Simulation summary

Crystal; Symmetry; System; Functional; Remark; Result
Cs2NiFeO4; P2221; -; HSE; -; heat of formation -1.46 eV atom⁻¹
Na2CdOF2; I4/mmm; -; r2SCAN+rVV10; -; heat of formation -2.37 eV atom⁻¹
Ca2PdWO6; P21/c; (011) surface; r²SCAN; -; surface formation energy 0.92 J m-2
intermetallic RuIrSn6; C2/m, #12; -; r²SCAN; -; heat of formation -0.11 eV atom⁻¹
Zr6O6N2Se2S; P-3m1, #164; -; r2SCAN+rVV10; -; cell volume per atom 14.4 Å3/atom
Al8Cd7CaAs8S8; R3m, #160; -; r2SCAN+rVV10; -; cell volume per atom 22.8 Å3/atom
intermetallic Cs3Ag2AuBi2; C2/m, #12; (001) slab; r²SCAN; may be polar; surface formation energy 0.27 J m-2
strontium tin selenide (SrSn2Se5); Pna21, #33; -; r²SCAN; -; cell volume per atom 28.2 Å3/atom
zirconium molybdenum oxide (ZrMoO5); C2/c, #15; -; r²SCAN; -; bulk modulus B 37 GPa
iron cobalt nickel boride (FeCo3Ni3B3); P63mc, #186; -; GGA-PBEsol; -; bulk modulus B 257 GPa
KNiO2; P-1; -; r²SCAN; -; "maximum on-site magnetic moment 0.73 μB; saturation magnetisation μ_0M_s 0.00 T; energy by which FM order is favored over the best competing order -16 meV per magnetic atom"
copper iron ruthenium oxide (CuFeRu2O6); C2/m, #12; -; r2SCAN+U; -; cell volume per atom 11.1 Å3/atom
copper ruthenium oxide (Cu3RuO5); P4/nmm, #129; -; r²SCAN; -; heat of formation -0.72 eV atom⁻¹
tin fluoride (SnF4); I4/mmm, #139; reaction: cathode_Li; the RPA on a reaction (on r2SCAN's orbitals); -; average potential for lithium uptake down to 1.5 V in the random phase approximation 3.15 V
MoPt3P5; Pca21; -; r2SCAN+rVV10; -; cell volume per atom 15.6 Å3/atom
Cr2InBS6; C2/m, #12; -; r2SCAN+rVV10; -; "maximum on-site magnetic moment 2.74 μB; saturation magnetisation μ_0M_s 0.00 T; energy by which FM order is favored over the best competing order -5 meV per magnetic atom"